Mobile electrons in Cs2Al2Si3O10 in Fdd2 was studied in HSE06+SOC, where its thermopower S with 1e+18 carriers/cm³ at 900 K equals -534 μV/K, its thermopower S with 1e+19 carriers/cm³ at 900 K equals -338 μV/K and its thermopower S with 1e+20 carriers/cm³ at 900 K equals -156 μV/K.
Within r²SCAN+SOC, p-type transport in IrBiP in P21/c (remark: The undoped crystal's own electrons and holes change the coefficient by 10 μV/K or more up to 10¹⁸ per cm³ at 300 K, up to 10¹⁹ at 600 K and up to 10²⁰ at 900 K, and the second set's often at heavier doping and lower temperature too. Those values, of which some even have their sign reversed, hang on the gap, and on giving electrons and holes the same relaxation time. r2SCAN usually makes a gap too narrow. HSE06 gives these bands a gap of 0.44 eV) is found to have a thermopower S with 1e+18 carriers/cm³ at 900 K of -2 μV/K, a thermopower S with 1e+19 carriers/cm³ at 900 K of 29 μV/K, a thermopower S with 1e+20 carriers/cm³ at 900 K of 199 μV/K and a thermopower S with 1e+21 carriers/cm³ at 900 K of 125 μV/K.
Within HSE06+SOC, mobile electrons in K3BaCu7S6 in C2/m is found to have a thermopower S with 1e+18 carriers/cm³ at 900 K of -580 μV/K, a thermopower S with 1e+19 carriers/cm³ at 900 K of -399 μV/K, a thermopower S with 1e+20 carriers/cm³ at 900 K of -202 μV/K and a thermopower S with 1e+21 carriers/cm³ at 900 K of -43 μV/K.
Within r²SCAN+SOC, p-type transport in antiperovskite Nd3InC (remark: The undoped crystal's own electrons and holes change the coefficient by 10 μV/K or more up to 10²¹ per cm³ at 300 K, up to 10²¹ at 600 K and up to 10²¹ at 900 K, and the second set's often at heavier doping and lower temperature too. Those values hang on the overlap, and on giving electrons and holes the same relaxation time. r2SCAN can close a real gap. In the DFT code and without spin-orbit coupling, HSE06 gives these bands no gap) is found to have a thermopower S with 1e+18 carriers/cm³ at 900 K of 28 μV/K, a thermopower S with 1e+19 carriers/cm³ at 900 K of 28 μV/K, a thermopower S with 1e+20 carriers/cm³ at 900 K of 33 μV/K and a thermopower S with 1e+21 carriers/cm³ at 900 K of 67 μV/K.
P-type transport in MgHg2Se3 in Imm2 was studied in HSE06+SOC, where its thermopower S with 1e+18 carriers/cm³ at 900 K equals 609 μV/K, its thermopower S with 1e+19 carriers/cm³ at 900 K equals 480 μV/K, its thermopower S with 1e+20 carriers/cm³ at 900 K equals 290 μV/K and its thermopower S with 1e+21 carriers/cm³ at 900 K equals 128 μV/K.
Within HSE06+SOC, p-type transport in Li2Nb4O11 in C2/m (remark: The holes are so heavy that they may hop rather than move in bands, which the calculation assumes) is found to have a thermopower S with 1e+18 carriers/cm³ at 900 K of 802 μV/K, a thermopower S with 1e+19 carriers/cm³ at 900 K of 604 μV/K, a thermopower S with 1e+20 carriers/cm³ at 900 K of 405 μV/K and a thermopower S with 1e+21 carriers/cm³ at 900 K of 206 μV/K.
P-type transport in YAP (YAlO3) was studied in HSE06+SOC, where its thermopower S with 1e+18 carriers/cm³ at 900 K equals 843 μV/K, its thermopower S with 1e+19 carriers/cm³ at 900 K equals 645 μV/K, its thermopower S with 1e+20 carriers/cm³ at 900 K equals 447 μV/K and its thermopower S with 1e+21 carriers/cm³ at 900 K equals 255 μV/K.
Within HSE06+SOC, mobile electrons in Cs3As5O9 in P31m is found to have a thermopower S with 1e+18 carriers/cm³ at 900 K of -588 μV/K, a thermopower S with 1e+19 carriers/cm³ at 900 K of -391 μV/K, a thermopower S with 1e+20 carriers/cm³ at 900 K of -203 μV/K and a thermopower S with 1e+21 carriers/cm³ at 900 K of -64 μV/K.
Within HSE06+SOC, p-type transport in BaYAuTe2Se in Cmcm is found to have a thermopower S with 1e+18 carriers/cm³ at 900 K of 546 μV/K, a thermopower S with 1e+19 carriers/cm³ at 900 K of 352 μV/K, a thermopower S with 1e+20 carriers/cm³ at 900 K of 183 μV/K and a thermopower S with 1e+21 carriers/cm³ at 900 K of 71 μV/K.
Within HSE06+SOC, p-type transport in ordered In0.2Ga0.8Sb in R3m is found to have a thermopower S with 1e+18 carriers/cm³ at 900 K of -130 μV/K, a thermopower S with 1e+19 carriers/cm³ at 900 K of 217 μV/K and a thermopower S with 1e+20 carriers/cm³ at 900 K of 141 μV/K.
Holes in Ba2SrSnS4 in Imma was studied in HSE06+SOC, where its thermopower S with 1e+18 carriers/cm³ at 900 K equals 755 μV/K, its thermopower S with 1e+19 carriers/cm³ at 900 K equals 556 μV/K, its thermopower S with 1e+20 carriers/cm³ at 900 K equals 358 μV/K and its thermopower S with 1e+21 carriers/cm³ at 900 K equals 162 μV/K.
Within HSE06+SOC, mobile electrons in CdInAsS in R3m is found to have a thermopower S with 1e+18 carriers/cm³ at 900 K of -330 μV/K and a thermopower S with 1e+19 carriers/cm³ at 900 K of -157 μV/K.
Electrons in Ga2Te5 in Cc was studied in HSE06+SOC, where its thermopower S with 1e+18 carriers/cm³ at 900 K equals -610 μV/K, its thermopower S with 1e+19 carriers/cm³ at 900 K equals -448 μV/K, its thermopower S with 1e+20 carriers/cm³ at 900 K equals -250 μV/K and its thermopower S with 1e+21 carriers/cm³ at 900 K equals -69 μV/K.
Within HSE06+SOC, mobile electrons in ordered Sr0.5Ca0.5SnO3 in Pmn21 is found to have a thermopower S with 1e+18 carriers/cm³ at 900 K of -508 μV/K, a thermopower S with 1e+19 carriers/cm³ at 900 K of -312 μV/K and a thermopower S with 1e+20 carriers/cm³ at 900 K of -135 μV/K.
P-type transport in PrOI in P4/nmm was studied in hybrid DFT (HSE06), where its thermopower S with 1e+18 carriers/cm³ at 900 K equals 787 μV/K, its thermopower S with 1e+19 carriers/cm³ at 900 K equals 588 μV/K, its thermopower S with 1e+20 carriers/cm³ at 900 K equals 391 μV/K and its thermopower S with 1e+21 carriers/cm³ at 900 K equals 202 μV/K.
P-type transport in Ba3Y(BO3)3 in R-3 was studied in r²SCAN+SOC (remark: The holes are so heavy that they may hop rather than move in bands, which the calculation assumes), where its thermopower S with 1e+18 carriers/cm³ at 900 K equals 818 μV/K, its thermopower S with 1e+19 carriers/cm³ at 900 K equals 620 μV/K, its thermopower S with 1e+20 carriers/cm³ at 900 K equals 421 μV/K and its thermopower S with 1e+21 carriers/cm³ at 900 K equals 220 μV/K.
P-type transport in ordered Mg0.5Cd0.5Se0.5S0.5 in P3m1 was studied in r²SCAN+SOC, where its thermopower S with 1e+18 carriers/cm³ at 900 K equals 663 μV/K, its thermopower S with 1e+19 carriers/cm³ at 900 K equals 466 μV/K, its thermopower S with 1e+20 carriers/cm³ at 900 K equals 275 μV/K and its thermopower S with 1e+21 carriers/cm³ at 900 K equals 125 μV/K.
Within r²SCAN+SOC, electrons in BaTi5O11 in P21/c is found to have a thermopower S with 1e+18 carriers/cm³ at 900 K of -769 μV/K, a thermopower S with 1e+19 carriers/cm³ at 900 K of -570 μV/K, a thermopower S with 1e+20 carriers/cm³ at 900 K of -372 μV/K and a thermopower S with 1e+21 carriers/cm³ at 900 K of -179 μV/K.
P-type transport in Er2Si2O7 in C2/m was studied in hybrid DFT (HSE06), where its thermopower S with 1e+18 carriers/cm³ at 900 K equals 843 μV/K, its thermopower S with 1e+19 carriers/cm³ at 900 K equals 645 μV/K, its thermopower S with 1e+20 carriers/cm³ at 900 K equals 447 μV/K and its thermopower S with 1e+21 carriers/cm³ at 900 K equals 252 μV/K.
Within HSE06+SOC, holes in Ca3ZnO4 in P4/mmm is found to have a thermopower S with 1e+18 carriers/cm³ at 900 K of 832 μV/K, a thermopower S with 1e+19 carriers/cm³ at 900 K of 634 μV/K, a thermopower S with 1e+20 carriers/cm³ at 900 K of 436 μV/K and a thermopower S with 1e+21 carriers/cm³ at 900 K of 239 μV/K.
Holes in Al2O3 in C2/m was studied in HSE06+SOC, where its thermopower S with 1e+18 carriers/cm³ at 900 K equals 768 μV/K, its thermopower S with 1e+19 carriers/cm³ at 900 K equals 570 μV/K, its thermopower S with 1e+20 carriers/cm³ at 900 K equals 372 μV/K and its thermopower S with 1e+21 carriers/cm³ at 900 K equals 179 μV/K.
Mobile electrons in CuGaTeS in Cc was studied in HSE06+SOC, where its thermopower S with 1e+18 carriers/cm³ at 900 K equals -441 μV/K, its thermopower S with 1e+19 carriers/cm³ at 900 K equals -259 μV/K and its thermopower S with 1e+20 carriers/cm³ at 900 K equals -155 μV/K.
Within HSE06+SOC, p-type transport in BiGaSe3 in Ama2 is found to have a thermopower S with 1e+18 carriers/cm³ at 900 K of 736 μV/K, a thermopower S with 1e+19 carriers/cm³ at 900 K of 538 μV/K, a thermopower S with 1e+20 carriers/cm³ at 900 K of 341 μV/K and a thermopower S with 1e+21 carriers/cm³ at 900 K of 151 μV/K.
P-type transport in AgInO(SeO4) in C2/c was studied in r²SCAN+SOC (remark: The undoped crystal's own electrons and holes change the coefficient by 10 μV/K or more up to 10¹⁹ per cm³ at 900 K, and the second set's often at heavier doping and lower temperature too. Those values, of which some even have their sign reversed, hang on the gap, and on giving electrons and holes the same relaxation time. r2SCAN usually makes a gap too narrow. HSE06 gives these bands a gap of 2.26 eV), where its thermopower S with 1e+18 carriers/cm³ at 900 K equals -206 μV/K, its thermopower S with 1e+19 carriers/cm³ at 900 K equals 575 μV/K, its thermopower S with 1e+20 carriers/cm³ at 900 K equals 409 μV/K and its thermopower S with 1e+21 carriers/cm³ at 900 K equals 216 μV/K.
Mobile electrons in Cd4BeS5 in I-4 was studied in HSE06+SOC, where its thermopower S with 1e+18 carriers/cm³ at 900 K equals -436 μV/K, its thermopower S with 1e+19 carriers/cm³ at 900 K equals -243 μV/K and its thermopower S with 1e+20 carriers/cm³ at 900 K equals -91 μV/K.
Within r²SCAN+SOC, mobile electrons in ScGe2TaO8 in I-4m2 is found to have a thermopower S with 1e+18 carriers/cm³ at 900 K of -780 μV/K, a thermopower S with 1e+19 carriers/cm³ at 900 K of -582 μV/K, a thermopower S with 1e+20 carriers/cm³ at 900 K of -384 μV/K and a thermopower S with 1e+21 carriers/cm³ at 900 K of -189 μV/K.
Within HSE06+SOC, p-type transport in cubic CaTa2O6 is found to have a thermopower S with 1e+18 carriers/cm³ at 900 K of 863 μV/K, a thermopower S with 1e+19 carriers/cm³ at 900 K of 665 μV/K, a thermopower S with 1e+20 carriers/cm³ at 900 K of 467 μV/K and a thermopower S with 1e+21 carriers/cm³ at 900 K of 269 μV/K.
Mobile electrons in NASICON-type RbSn2(PO4)3 was studied in HSE06+SOC, where its thermopower S with 1e+18 carriers/cm³ at 900 K equals -551 μV/K, its thermopower S with 1e+19 carriers/cm³ at 900 K equals -354 μV/K and its thermopower S with 1e+20 carriers/cm³ at 900 K equals -170 μV/K.
Electrons in MgCdS2 in P-4m2 was studied in HSE06+SOC, where its thermopower S with 1e+18 carriers/cm³ at 900 K equals -451 μV/K, its thermopower S with 1e+19 carriers/cm³ at 900 K equals -258 μV/K and its thermopower S with 1e+20 carriers/cm³ at 900 K equals -98 μV/K.
Within HSE06+SOC, electrons in AgIn2AsTe2 in I-4m2 is found to have a thermopower S with 1e+18 carriers/cm³ at 900 K of -191 μV/K and a thermopower S with 1e+19 carriers/cm³ at 900 K of -130 μV/K.
P-type transport in BaAgAuSe2 in Cmme was studied in r²SCAN+SOC (remark: The undoped crystal's own electrons and holes change the coefficient by 10 μV/K or more up to 10¹⁸ per cm³ at 900 K, and the second set's often at heavier doping and lower temperature too. Those values hang on the gap, and on giving electrons and holes the same relaxation time. r2SCAN usually makes a gap too narrow. HSE06 gives these bands a gap of 1.26 eV), where its thermopower S with 1e+18 carriers/cm³ at 900 K equals 422 μV/K, its thermopower S with 1e+19 carriers/cm³ at 900 K equals 351 μV/K, its thermopower S with 1e+20 carriers/cm³ at 900 K equals 172 μV/K and its thermopower S with 1e+21 carriers/cm³ at 900 K equals 67 μV/K.
P-type transport in TiIrZnAl in F-43m was studied in HSE06+SOC, where its thermopower S with 1e+18 carriers/cm³ at 900 K equals 159 μV/K, its thermopower S with 1e+19 carriers/cm³ at 900 K equals 396 μV/K, its thermopower S with 1e+20 carriers/cm³ at 900 K equals 392 μV/K and its thermopower S with 1e+21 carriers/cm³ at 900 K equals 217 μV/K.